Simulation summary

Within ωB97M-V/SMD//B3LYP-D4, the aqueous cleavage of the Ge-N bond of GeF3-NH2 (a cluster model of the oxidised surface of a nitride of Ge) by H2O2 (keeping its O-O bond) (3 further explicit waters, etchant at 1 mol/L, associative path) (remark: this method missed its lab check; no saddle was found, so a constrained structure stands in for it) is found to have a relative electronic energy of TS1 (Ge–O bond forming, separated reactants = 0) of -23.6 kJ mol⁻¹.